Simulation summary

1. wurtzite GaN, As at the Ga position (As_{Ga}), overall spin moment 0 μB when the defect charge is +2, 1 μB when it is +1: HISS + one-dimensional multiphonon theory with HSE06 coupling (remark: one charge is never the lowest (negative U); from an extrapolated curve; near or past the s-wave limit, so it only shows fast capture; such values missed their lab check badly, and real capture can be far faster) σn (direct multiphonon, 300 K, q = +2) 5.6e-14 cm²
2. HfSiO4 in I41/amd, tetragonal, missing Si atom (v_{Si}), spin state with total moment 1 μB for defect charge -3 and 0 μB for defect charge -4, metastable form of the defect at charge -3: HISS + one-dimensional multiphonon theory with HSE06 coupling (remark: one charge is never the lowest (negative U); an unsure charge correction; the carrier changes its orbital on the way; from an extrapolated curve; other routes probably dominate; such values missed their lab check badly, and real capture can be far faster) hole capture cross section by direct multiphonon emission at room temperature for the defect in charge state -4 1.6e-19 cm²
3. 4H-SiC in P63mc, Cl on C's site, on the hexagonal site of C, net spin 0 μB at charge +1 and 1 μB at charge 0: HISS + one-dimensional multiphonon theory with HSE06 coupling (remark: the spin is unsure; from an extrapolated curve; near or past the s-wave limit, so it only shows fast capture; such values missed their lab check badly, and real capture can be far faster) σn (direct multiphonon, 300 K, q = +1) 2.3e-13 cm²
4. α-Al2O3, interstitial C atom (C_{i}), overall spin moment 1 μB when the defect charge is -1, 0 μB when it is -2: HISS + one-dimensional multiphonon theory with HSE06 coupling (remark: depends on where the coupling is taken; such values missed their lab check badly, and real capture can be far faster) σn (direct multiphonon, 300 K, q = -1) 2.8e-19 cm²
5. InGaZnO4 in P2/m, vacancy of Ga next to a vacancy of O, with its cations ordered, on the O site with 2 Ga + 2 Zn neighbours at a mean 1.99 Å, net spin 1 μB at charge 0 and 0 μB at charge -1: DD-r²SCAN + one-dimensional multiphonon theory with HSE06 coupling (remark: such values missed their lab check badly, and real capture can be far faster) σn (direct multiphonon, 300 K, q = 0) 7.8e-19 cm²
6. monoclinic HfO2 in P21/c, monoclinic, interstitial C atom (C_{i}), spin state with total moment 1 μB for defect charge -1 and 0 μB for defect charge -2, metastable form of the defect at charge -1: r²SCAN + one-dimensional multiphonon theory with HSE06 coupling (remark: one charge is never the lowest (negative U); the host also self-traps holes; from an extrapolated curve; other routes probably dominate; such values missed their lab check badly, and real capture can be far faster) hole capture cross section by direct multiphonon emission at room temperature for the defect in charge state -2 4.9e-20 cm²
7. diamond cubic Si in Fd-3m, cubic, S-Ni pair (S_{Si}–Ni_{i}), spin state with total moment 0 μB for defect charge 0 and 1 μB for defect charge -1, metastable form of the defect at charge 0: r²SCAN + one-dimensional multiphonon theory with HSE06 coupling (remark: it has rearranged away from the named sites; other routes probably dominate; such values missed their lab check badly, and real capture can be far faster) σn (direct multiphonon, 300 K, q = 0) 1.9e-16 cm²
8. monoclinic ZrO2 in P21/c, monoclinic, Re at the Zr position (Re_{Zr}), overall spin moment 2 μB when the defect charge is +1, 3 μB when it is 0: HISS + one-dimensional multiphonon theory with HSE06 coupling (remark: a lower electronic state was found; other routes probably dominate; near or past the s-wave limit, so it only shows fast capture; depends on where the coupling is taken; such values missed their lab check badly, and real capture can be far faster) σn (direct multiphonon, 300 K, q = +1) 4.7e-16 cm²